r2SCAN ΔSCF run on amorphous Al2O3 film with TaN(001) top and bottom electrodes, Ta atom (bonded to 5 N at 2.18 to 2.30 Å, 1 O at 2.41 Å and 1 Ta at 2.81 Å; in the electrode's outer plane) in a stack (remark: atoms' shifts narrowly missed their lab check; one small model of the interface; the stack has a lower, rebuilt form) finished: difference of the Ta 4f binding energy from that of gaseous TaF5 (the solid's counted from the Fermi level, and the gas's from the vacuum level) = -11.82 eV, core-level Ta 4f binding-energy shift (relative to the mean line inside the electrode) = -0.05 eV
PBEsol ΔSCF on r2SCAN geometries run on amorphous Ta2O5 film with TiN(001) top and bottom electrodes, Ta atom (bonded to 4 O at 1.88 to 2.01 Å and 1 N at 2.15 Å; 2.3 Å into the amorphous Ta2O5 from the electrode's outer plane) in a stack (remark: atoms' shifts narrowly missed their lab check; one small model of the interface; a final state screened by an electron from the metal, up to 1 eV under the poorly screened one; the oxide's binding energies are probably too high) finished: difference of the Ta 4f binding energy from that of gaseous TaF5 (the solid's counted from the Fermi level, and the gas's from the vacuum level) = -10.31 eV